r2SCAN predicts that the Σ9 (221)[1-10] symmetric tilt grain boundary in CsCl-type RuAl has a minimum Al-Al distance of 2.75 Å, a nearest-neighbour Al–Ru spacing (minimum) of 2.34 Å and a minimum Ru-Ru distance of 2.53 Å.
r2SCAN predicts that the Σ3 (112)[1-10] symmetric tilt grain boundary in fcc Al has a minimum Al-Al distance of 2.70 Å.
r2SCAN predicts that the Σ3 (111)[1-10] symmetric tilt grain boundary in L12 Al3Sc has a minimum Al-Al distance of 2.74 Å, a nearest-neighbour Al–Sc spacing (minimum) of 2.88 Å and a minimum Sc-Sc distance of 4.07 Å.
r2SCAN predicts that the Σ39 (752)[-111] symmetric tilt grain boundary in CsCl-type NiAl has a minimum Al-Al distance of 2.60 Å, a nearest-neighbour Al–Ni spacing (minimum) of 2.31 Å and a minimum Ni-Ni distance of 2.49 Å.